Simulation summary

[r2SCAN meta-GGA] rhombohedral Y₈C₃OSe₃ [No. 166]: ε_2^inter(3 eV) = 6.7, ε_2^inter(5 eV) = 6.9
[r2SCAN meta-GGA] orthorhombic Mg₃In₁₁ [No. 71]: hyperbolic bandwidth = 0.00 eV, mean interband ε″ (800–2500 nm) = 83